Computed values

Formula & Space group & Theory & Result \\
\hline
ZrZnIn & P63/mmc & r²SCAN & plasma frequency 3.55 eV; rms Fermi velocity 5.36 ×10⁵ m/s; resistivity times mean free path 22.2 ×10⁻¹⁶ Ω m²; lowest plasma frequency 2.26 eV; highest plasma frequency 5.26 eV; resistivity times mean free path along best axis 10.8 ×10⁻¹⁶ Ω m² \\
ZnPd$_{4}$La$_{2}$As$_{3}$ & P$\bar{4}$m2 & r²SCAN & mean Bader charge (La) 1.63 e; mean Bader charge (Pd) -0.52 e; mean Bader charge (Zn) 0.26 e; mean Bader charge (As) -0.48 e \\
K4Pd(PO4)2 & C2/m & r²SCAN & mean Bader charge (K) 0.87 e; mean Bader charge (Pd) 0.81 e; mean Bader charge (P) 3.83 e; mean Bader charge (O) -1.49 e \\
AlFeCoO$_{4}$ & P4$_{1}$22 & r²SCAN+U & field gradient Vzz (Al) -0.51 ×10²¹ V/m²; field gradient's asymmetry (Al) 0.25; quadrupole coupling size (Al) 1.82 MHz; highest NQR line (Al) 0.538 MHz \\
Rh$_{6}$MnCr$_{2}$ & C2/m & r²SCAN & electrons per atom (filled shells, Cr 3d) 4.9; band centre from the Fermi level (filled shells, Cr 3d) -2.08 eV; electrons per atom (filled shells, Mn 3d) 5.5; band centre from the Fermi level (filled shells, Mn 3d) -2.95 eV; electrons per atom (filled shells, Rh 4d) 8.2; band centre from the Fermi level (filled shells, Rh 4d) -2.92 eV \\
Cr4GeS8 & F-43m & r²SCAN & electron density of states mass 0.41 m_e; effective density of conduction states at 300 K 6.5e+18 per cm³; distance to the next conduction band of its spin 0.89 eV; hole mass 2.2 m_e; hole density of states mass 3.3 m_e; effective density of valence states at 300 K 1.5e+20 per cm³ \\
Pt$_{2}$PdRhBa$_{8}$ & Cmmm & r²SCAN & mean Bader charge (Ba) 0.92 e; mean Bader charge (Rh) -1.95 e; mean Bader charge (Pd) -1.69 e; mean Bader charge (Pt) -1.84 e \\
ZnAuSr$_{2}$N & P2$_{1}$/m & r²SCAN & resistivity times mean free path along worst axis 102 ×10⁻¹⁶ Ω m² \\